HgNaCsF₆ (P312, #149) was studied in SevenNet-l3i5 (machine-learned potential) (remark: doubtful: the cell is unstable against strain in DFT), where its incompressibility equals 14 GPa.

GaAgSc (P6̄m2, #187) was studied in PBEsol, where its incompressibility equals 96 GPa.

Within PET-OMAD-S (machine-learned potential), AuTa₈ (I4/mmm, #139) is found to have an incompressibility of 190 GPa.

Within r2SCAN, PtPd₂Yb (P4/mmm, #123) is found to have an incompressibility of 146 GPa.

ordered Cd₀.₆Hg₀.₄Te (Imm2, #44) was studied in Stillinger-Weber (force field), where its incompressibility equals 42 GPa.

Within SevenNet-l3i5 (machine-learned potential), Zn₂Ca₃Sr₄ (C2/m, #12) (remark: doubtful: it relaxed to a cell whose proportions differ from the given one's by over 8%) is found to have an incompressibility of 12 GPa.

Zn₂BaAsSb (P4/nmm, #129) was studied in PET-OMAD-S (machine-learned potential), where its incompressibility equals 54 GPa.

Bi₄Au₃AgSr₄ (P4̄3m, #215) was studied in r2SCAN, where its incompressibility equals 48 GPa.